Simulation summary

| Formula | Space group | System | Method | Remark | Result |
|---|---|---|---|---|---|
| bare TiN (100) substrate | - | surface Ti atom (bonded to 5 N, and to C of the adsorbate; 0.1 Å above the adsorbate-free surface's top heavy atom; one of 2 alike) beside intact adsorbed C2H2, adsorbate coverage of 0.86 per nm² | PBEsol ΔSCF on r²SCAN+rVV10 geometries | its lab check passed, but had no case like this; its calibration, in a metal, may not carry over | Ti 2p3/2 binding energy (referenced to the Fermi level, calibrated to one measured line) 454.90 eV |
| amorphous Al2O3 on an amorphous InGaZnO4 substrate | - | O vacancy with added 2 H (charge +4; 6.3 Å into the amorphous InGaZnO4 from the interface; nearest its centre are Ga at 1.8 Å, O at 2.1 Å and O at 2.1 Å) in a stack | PBEsol on HSE06 geometries | atoms' shifts narrowly missed their lab check; one small model of the interface; includes a wider rearrangement of the stack; an unsure alignment; the passivant doesn't stay bonded at the defect | initial-state contribution to the defect-induced In 3d binding-energy shift of an atom 5.0 Å from the defect's center 0.31 eV |
| amorphous form of Ga2O3 | - | O atom (bonded to 3 Ga; 3.92 Å from the defect) at an O vacancy (charge 0; the missing O was bonded to 3 Ga; nearest metals Ga at 2.1 Å, Ga at 2.1 Å, Ga at 2.3 Å, Ga at 3.0 Å and Ga at 3.2 Å) | HSE06 on r²SCAN geometries | such values missed their lab check; a learned potential made the glass | C_Q(¹⁷O) 6.11 MHz |
| Ge-doped Zn2SnO4 (P4122) with 3.12% of the Zn sites substituted (7.7×10²⁰ cm⁻³) | - | periodic neutral impurity centers of point group 2, first coordination shell of 6 O, pristine r2SCAN lattice vectors, non-SOC calculation | LAK on r²SCAN geometries | the same calculation in HSE06 missed its lab check; another form is close in energy, and other methods may prefer it | m*_opt (electrons) 0.462 m0; bare plasma energy 2.14 eV |
| Ni2Si | Pnma | Mn on Ni's site, the lowest of the inequivalent sites | RPBE on r²SCAN geometries | not checked against measurements | defect formation energy of dissolved Mn, chemical potentials fixed by bulk Mn and bulk Ni 0.58 eV |
| cubic yttrium oxide | No. 206 | (Zr_{Y}–O_{i}) defect complex, q = -1, 6-fold coordinated Y site, host Y–O bond lengths 2.25–2.33 Å | r²SCAN | such values missed their lab check | defect-induced change in the 1s binding energy of one oxygen atom 1.0 Å from the center of the defect (initial-state model, relative to the perfect crystal) -0.74 eV; oxygen 1s initial-state chemical shift in binding energy, referenced to the perfect lattice and averaged over the 2 atoms in the lower-valued of 2 distinct sets lying 2.1 Å from the centre of the defect -0.25 eV; initial-state ΔE_B(O 1s) w.r.t. perfect crystal (one atom at r = 2.1 Å from defect center, higher-valued of 2 site types at this r) -0.15 eV; defect-induced change in the 1s binding energy of one oxygen atom 2.8 Å from the center of the defect (initial-state model, relative to the perfect crystal) 0.01 eV; defect-induced change in the 1s binding energy of one oxygen atom 3.0 Å from the center of the defect (initial-state model, relative to the perfect crystal) -0.09 eV; defect-induced change in the 1s binding energy of one oxygen atom 3.3 Å from the center of the defect (initial-state model, relative to the perfect crystal) -0.45 eV |
| gaseous Hf(OMe)4(PMe3)⁺ | - | doublet, cation of: tetramethoxo(trimethylphosphine)hafnium | ωB97X-D3(BJ) | - | Hf partial atomic charge (Hirshfeld) 0.84 e; net charge of each methoxo ligand from Hirshfeld analysis -0.15 e; Hirshfeld charge of the P(CH3)3 ligand 0.78 e; spin population (Hirshfeld) of the hafnium atom 0.04; min Hirshfeld ρ_spin(OMe) over individual ligands 0.00; maximum spin population on one MeO ligand (Hirshfeld) 0.09 |
| supported aluminum cluster of 4 atoms on uncovered CoSi2(111) (Si-Co-Si trilayer-terminated) | - | lowest-energy structure found, unreacted with the surface | RPBE | the same calculation in r2SCAN+rVV10 missed its lab check; the flat form isn't level | binding energy per atom relative to isolated adatoms (positive = bound) -0.29 eV; single-atom removal energy, referenced to an isolated adatom on the surface 0.09 eV; ΔE per atom relative to bulk metal -0.36 eV; average energy per atom needed to remove all atoms of the cluster from the surface to vacuum as free atoms 3.52 eV; energy to split into supported clusters of 2 and 2 atoms 1.15 eV |
| 4H-SiC | P63mc | Cl on C's site next to Ti on Si's site, 4H polytype, charge +1, spin 1, on the quasi-cubic site of C and the quasi-cubic site of Si, about Cs symmetry, nucleus: C with 4 Si at 1.87 to 1.89 Å, 5.98 Å from the atom with the most spin | HSE | the ground state is unsure | ¹³C hyperfine A-tensor eigenvalue closest to zero 13.5 MHz; middle principal component of the carbon-13 HFC tensor (ordered by magnitude) 13.6 MHz; largest-magnitude principal component of the carbon-13 HFC tensor 15.7 MHz; core-polarization contribution to the ¹³C isotropic hyperfine coupling constant -0.09 MHz |
| MoCp2Cl2 adsorbed on Mo(110) precovered with 9.1 CO per nm² | - | 1.75 nm² cell | rev-vdW-DF2 | this method missed its lab check on clean surfaces; an adsorbed state may be short-lived; it may split as it lands; it binds differently on the clean surface | ΔE_ads relative to the clean surface (positive = weaker adsorption) 1.17 eV |
| interstitial Ag in amorphous Ni55W45 | - | relaxed from the largest voids, site-averaged | r²SCAN | a learned potential made the glass | Bader partial charge of silver at the transition state of the lowest-activation-energy hop -0.36 e; V_B(Ag) at the TS of the lowest-E_a hop 15.5 Å3; local moment on the Ag atom at the top of the lowest migration barrier 0 Bohr magnetons; nearest-neighbour distance of Ag at the saddle point of the lowest-barrier hop 2.42 angstrom |
| amorphous GeSe2 | - | one H2 molecule, at one cell's bottleneck, centred 2.21 Å from the nearest atom of the undisturbed glass, closest contact H to Se 2.72 Å, at the transition state | r²SCAN+rVV10 | a learned potential made the glass | sum of the net Bader charges of the molecule's atoms -0.02 e; molecular bond length 0.746 angstrom; maximum displacement magnitude among the glass matrix atoms 0.77 angstrom; glass strain energy 0.17 eV |
| outward diffusion of S at the Si-terminated C54-TiSi2(111) surface | - | axes a < b < c, 1.5 S atoms/nm², from its most stable site up to 2.15 Å deep to that on the surface | rev-vdW-DF2 | not checked against measurements; the clean surface is partly reconstructed; a host atom moved far off its site; metastable, as a structure with a displaced host atom lies lower; the saddle leads to a state with a displaced host atom | E_a (overall, without ZPE) 0.37 eV; zero-point energy (ZPE) contribution to the activation barrier -0.01 eV |
| 4-layer MoS2 with AbA CaC AbA BaB stacking | - | site letters run upward through the stack, cations lowercase and anions uppercase | optB86b-vdW | not checked against measurements; this method probably binds layers somewhat too strongly | areal binding energy per interlayer interface 25.25 meV/Å² |
| second transition state in the aqueous oxidation of the Si-Si bond of SiF3-Si(SiH3)2GeH3 (a cluster model of SiGe) by HO2⁻ | - | 3 further explicit waters, etchant at 1 mol/L, multistep oxidation; at this point: Si-O forms, Si-Si breaks, O-O breaks and H transfer | B3LYP-D4/C-PCM | - | Si-Si bond distance (bond to the leaving group) 2.488 angstrom; imaginary frequency magnitude 430 1/cm |
| amorphous Ga-Zn oxide (Ga:Zn = 5:1) | - | O atom (bonded to 3 Ga; 2.64 Å from the defect) (the lower in coupling of 2 such) at an O vacancy with one H 4.0 Å away (charge +1; as H on metal; the missing O was bonded to 3 Ga; the metals nearest to the vacant site are Ga at 1.7 Å, Ga at 2.1 Å, Ga at 2.4 Å, Ga at 3.0 Å and Ga at 3.4 Å) | r²SCAN | such values missed their lab check; a learned potential made the glass; includes a lasting rearrangement of the glass | C_Q(¹⁷O) 4.82 MHz; η_Q 0.64 |